- Ga2AlP2As (Imm2): Hartree-Fock+SOC theoretical energy gap 7.39 eV
- Hf4Al2CF (P-3m1), using the Hf4Al2CN cell parameters: r2SCAN+rVV10 electronic density of states near the Fermi level (within about 0.2 eV) 0.341 states/eV per atom
- HfSn2O6 (P-31m): GGA-PBEsol enthalpy of formation -2.25 eV atom⁻¹
- Ca2ScC3 (Immm): DFT-LDA electronic density of states near the Fermi level (within about 0.2 eV) 0.334 states/eV per atom
- Cu4Zn2Si2SeS7 (Pm): r2SCAN+rVV10+SOC (remark: doubtful: it includes the strain energy of another functional's geometry) energy of mixing ΔE_mix (reference states: Cu2ZnSiS4 and Cu2ZnSiSe4, both in space group Pmn21) 4.846 meV atom⁻¹
- BaCaIr2Ge6 (Amm2): r²SCAN a 6.366 Å, unit cell dimension b 6.342 Å, unit-cell edge length c 10.10 Å, D_calc 8.123 g/cm3, ⟨d_NN⟩ 2.611 Å, smallest first-neighbour distance of calcium 3.282 Å
- Si3Ge2Sn (P3m1): GGA-PBEsol V/N 23.0 Å³ per atom
- YTlGeBr6 (P312): DFT-LDA elastic modulus C13 16.63 GPa, elastic modulus C33 23.98 GPa, elastic modulus C44 7.98 GPa, ν_H 0.376, aggregate compressional wave velocity V_P 2.561 km/s, isotropic aggregate V_S 1.141 km/s
- Hf2Mo3Pt (R-3m), using the Hf2Ta3Pt cell parameters: PET-OMAD-S (machine-learned potential) (remark: without LO-TO splitting) ω_max(Γ) 241 1/cm
- CsLiMgO2 (C2/m): PBE0 theoretical energy gap 5.79 eV
- WMoSi4 (P4/nmm): PET-OMat-S (machine-learned potential) lowest optical phonon frequency at Γ (imaginary shown as negative) 93.40 1/cm
- Zr4Sn2CN (P-3m1): optB88-vdW enthalpy of formation -1.05 eV atom⁻¹
- TiPtGa (P63/mmc): optB88-vdW (remark: without LO-TO splitting) ω_max(Γ) 266 1/cm
- Sr2AuO2Br (R-3m): GGA-PBEsol elastic modulus C33 84.14 GPa, elastic modulus C44 14.28 GPa, ν_H 0.346, aggregate compressional wave velocity V_P 3.586 km/s, isotropic aggregate V_S 1.738 km/s, Debye characteristic temperature from elastic data 205.8 K
- Cs2SrF4 (I4/mmm): GGA-PBEsol ε_∞ (isotropic average) 2.286, directionally averaged long-wavelength refractive index 1.512, linear birefringence (e-ray index minus o-ray index) 0.019
- HfTi2B6 (P6/mmm): GGA-PBEsol enthalpy of formation -1.09 eV atom⁻¹
- HgZn4SSe4 (R3m): HSE a 4.049 Å, unit-cell edge length c 49.99 Å, D_calc 5.684 g/cm3, ⟨d_NN⟩ 2.453 Å, smallest first-neighbour distance of selenium 2.457 Å, longest Se bond length in the first coordination shell 2.627 Å
- LiScC (F-43m), -1% uniaxial strain along [111]: PBE0 theoretical energy gap 2.34 eV
- TiWS2Te2 (P-6m2), -1% uniaxial strain along [11-20]: optB88-vdW (remark: doubtful: the cells may be in different spin or electronic states, so their differences needn't come from the stated change) total magnetic moment per atom 0.02 μ_B/atom
- L10 PtPd: RPA@r2SCAN total energy with respect to the CuPt structure type 49.88 meV atom⁻¹
- WIr2Cu (I4/mmm): HSE (remark: without LO-TO splitting) ω_max(Γ) 225 1/cm
- ScCu5 (F-43m): MACE-MPA-0 (machine-learned potential) enthalpy of formation -0.17 eV atom⁻¹
- LuSBr (Pmmn): HSE (remark: doubtful: it includes the strain energy of another functional's geometry) enthalpy of formation -2.21 eV atom⁻¹
- In3Ga3N2P2As2 (P1): GGA-PBEsol compression modulus 83 GPa